First-principles data

* diffusion of the pair of substitutional S and a vacancy on Ir sites along the Σ5 (310)[001] symmetric tilt grain boundary in CsCl-type IrAl: DFT-PBEsol (remark: not checked against measurements) segregation energy referenced to the identical defect in bulk IrAl (negative values favor segregation) -1.29 eV
* diffusion of the interstitial H along the coincidence interface of IrAl(110) with O-terminated α-quartz SiO2(0001), surface cell ratio 10:6, misorientation 0°, ε1 = 1.4% and ε2 = -0.6% in SiO2: DFT-r2SCAN (remark: this method missed its lab check; an idealized interface) segregation energy referenced to the identical defect in bulk IrAl (negative values favor segregation) -2.72 eV